Calculated properties

- elemental ruthenium (Ru) (P6_3/mmc, hexagonal), cleavage along a (0001) plane decorated with N interstitials, 3.95 N per nm² or 1 per 4 primitive cells of the plane, neutral cell, cut between atomic planes 2.13 Å apart: r2SCAN (remark: not checked against measurements) change in the rigid work of separation per N atom (from the pure crystal's) -1.93 eV, peak traction (in rigid separation) 36.7 GPa, relative change in the peak traction (from the pure crystal's) -7.3 %
- monoclinic zirconium(IV) oxide (P2_1/c, monoclinic), point defect B_Zr, with the pure elements as reservoirs: rev-vdW-DF2 with HSE06 band edges (remark: not checked against measurements) formation energy with Fermi level in mid gap 5.28 eV, most stable charge with Fermi level in mid gap -1 e